With r2SCAN molecular dynamics, we obtain for the recoil ejection of MoN from the surface of molybdenum (110) (clean starting surface, added nitrogen coverage 7.2 nm⁻²) (MoN with its shared ligands kicked outward normal to the surface, its Mo bonded to 10 surface Mo and 1 surface N atoms, its N atoms making 2 bonds to surface Mo, Mo 1.01 Å under the uppermost atom, 0.84 nm², 0 K) (remark: not checked against measurements) an outward kinetic energy left to the Mo once it has escaped (estimated after a recoil of 16.71 eV) of 2.35 eV.